Simulation summary

Boltzmann equation in r2SCAN gives Li2TeO4 in P4122 a proportion of κL due to wave-like phonon tunnelling at 300 K (Boltzmann equation, r2SCAN) of 11.30 %, a lattice thermal conductivity anisotropy κ_max/κ_min at 300 K (r2SCAN) of 1.05, a lowest directional κL at 300 K (r2SCAN) of 3.98 W/mK, a mean phonon Γ/ω (r2SCAN, 300 K) of 2.6 % and a direction-averaged lattice contribution to the thermal conductivity at 300 K from Boltzmann transport theory at the r2SCAN level of 4.11 W/mK.
Boltzmann equation in r2SCAN predicts that monoclinic Cu₂ScSe₃ in C2/m, no. 12 has a proportion of κL due to wave-like phonon tunnelling at 300 K (Boltzmann equation, r2SCAN) of 6.54 % and a ⟨Γ/ω⟩ (phonon BTE, r2SCAN, 300 K) of 3.71 %.
Boltzmann equation in r2SCAN predicts that perovskite sodium metaantimonate has a proportion of κL due to wave-like phonon tunnelling at 300 K (Boltzmann equation, r2SCAN) of 6.66 %, a ratio of κL in the most conductive direction to that in the least conductive at 300 K (Boltzmann transport, r²SCAN) of 1.11, a lowest directional κL at 300 K (r2SCAN) of 8.03 W/mK, a ⟨Γ/ω⟩ (phonon BTE, r2SCAN, 300 K) of 1.55 % and a direction-averaged lattice contribution to the thermal conductivity at 300 K from Boltzmann transport theory at the r2SCAN level of 8.34 W/mK.
Boltzmann equation in r2SCAN+rVV10 gives tetragonal As₄CdSi₂Zn in I-4, no. 82 a proportion of κL due to wave-like phonon tunnelling at 300 K (Boltzmann equation, r2SCAN) of 0.81 %, a ratio of κL in the most conductive direction to that in the least conductive at 300 K (Boltzmann transport, r²SCAN) of 1.15, a smallest principal value of the lattice thermal conductivity tensor at 300 K from the Boltzmann transport equation with r²SCAN of 10.32 W/mK, a ⟨Γ/ω⟩ (phonon BTE, r2SCAN, 300 K) of 0.69 % and an average lattice thermal conductivity at 300 K (r2SCAN+rVV10) of 11.4 W/mK.